gas-phase reaction MoEt6 + NH3 → MoEt5(NH2) + C2H6 by ωB97M(2)//PBE0-D3(BJ) (remark: not checked against measurements) → ΔH_rxn at 298 K -108.7 kJ mol⁻¹